CrCoPt₂ (P4/mmm), (001) in-plane biaxial strain of +3% | PBEsol+DMFT | largest screened d-shell local moment in the paramagnetic phase 3.204 μB | max. instantaneous d moment 3.535 μB
PbMg₂ZnSe₄ (Pm) | SevenNet-l3i5 (machine-learned potential) | bulk elastic modulus 39 GPa